HSEsol predicts that the (11-20) surface of YGaN2 (space group P3m1) (7.0 Å film) has a VBM depth below vacuum of 4.3 eV.
N12 gives tetragonal SrRuGe3(100) surface (space group I4mm) (thickness t = 13.3 Å) a WF of 3.4 eV.